Computed values

1. wurtzite MgTe (P63mc), (10-10) surface, 16.0 Å film: r2SCAN+D3(BJ) ionization energy 6.1 eV
2. trigonal lithium hexafluorozirconate, (10-10) face, thickness t = 8.6 Å: LAK ionization energy 9.4 eV
3. Al5P3As2 (R3m), (11-20) surface, 5.9 Å film: PBE ionization energy 5.4 eV
4. Bi2InSbS6 (Cm, No. 8), two-dimensional crystal, 2-layer: TPSS (remark: doubtful) ionization energy 6.3 eV
5. In2AlP2As (P3m1), (11-20) surface, 6.2 Å film: PBE ionization energy 5.3 eV
6. silica (SiO2), film, in (0001) orientation,, roughly 9 Å in thickness, outermost O sites occupied by Se: HSE06@PBE ionization energy 7.2 eV
7. wurtzite cadmium telluride (P63mc, No. 186), (11-20) face, thickness t = 6.9 Å: PBEsol ionization energy 5.5 eV; vs experiment: CdTe (F-43m): ionisation energy 5.8 eV
8. Nb2S5 (C2, No. 5), (1 0 0) face, thickness t = 19.5 Å: HSE06+D3(BJ) ionization energy 6.8 eV
9. HfSSe (P-3m1), sheet, 2 layers: PBE+D3(BJ) ionization energy 5.7 eV
10. barium cuprate (BaCuO2) (Cmcm, No. 63), (0 0 1) face, thickness t = 4.0 Å: r2SCAN ionization energy 3.9 eV
11. zinc-blende mercury telluride, (1 1 0) face, thickness t = 14.1 Å: PBE ionization energy 4.9 eV; vs experiment: HgTe (F-43m): ionisation energy 5.5 eV (photoelectric threshold)
12. 3R-MoSe2 (R3m), sheet, 5 layers: revTPSS (remark: doubtful) ionization energy 4.7 eV
13. HfZrN2I2 (R3m, No. 160), two-dimensional crystal, 2-layer: LDA (remark: doubtful) ionization energy 4.9 eV
14. InGa2PAs2 (P3m1, No. 156), (11-20) face, thickness t = 4.1 Å: PBE0 ionization energy 6.1 eV
15. B4N3P (P3m1), (11-20) surface, 6.7 Å film: PBEsol ionization energy 4.8 eV
16. TaSeSI2, two-dimensional crystal: r2SCAN ionization energy 5.2 eV